First-principles data

K4InBr5 (I4/m) by PBEsol -> lowest optical phonon at the zone centre (negative if imaginary) 15.12 cm⁻¹
Mg2Zn3SSe4 (Cm), (010) surface, 6.0 Å film by HSEsol -> ionization energy 6.5 eV